| compound | symmetry | theory | spin polarisation of the current, negative for the minority spin [%] | lowest plasma frequency of any direction [eV] | highest plasma frequency of any direction [eV] | resistivity times mean free path [10⁻¹⁶ Ω m²] | resistivity times mean free path, along the best axis [10⁻¹⁶ Ω m²] | resistivity times mean free path, along the worst axis [10⁻¹⁶ Ω m²] |
|---|---|---|---|---|---|---|---|---|
| MoBe2 | I4/mmm | DFT-r2SCAN | 0.00 | 4.64 | 6.48 | 9.5 | 8.2 | 14.5 |
| HfFeAl | Cmcm | DFT-r2SCAN | 9 | 2.64 | 3.23 | 18.2 | 15.3 | 22.7 |
| HfCo2Si2 | P4/nmm | DFT-r2SCAN | 0.00 | 2.65 | 4.13 | 14.6 | 12.0 | 25.8 |
| HfNi | Pnma | DFT-r2SCAN | 0.00 | 2.53 | 3.12 | 16.7 | 13.8 | 21.5 |
| Sc2CuAl3 | R-3m | DFT-r2SCAN | 0.00 | 4.64 | 5.10 | 11.0 | 9.6 | 12.0 |
| Ru3Si | P4/mmm | DFT-r2SCAN | 0.00 | 4.93 | 6.28 | 8.4 | 7.4 | 11.4 |
| BaAl4 | Imma | DFT-r2SCAN | 0.00 | 3.09 | 5.19 | 20.9 | 14.1 | 30.1 |
| Ti3W2NiCu3 | I4mm | DFT-r2SCAN | -12 | 1.90 | 4.06 | 15.3 | 11.4 | 49.0 |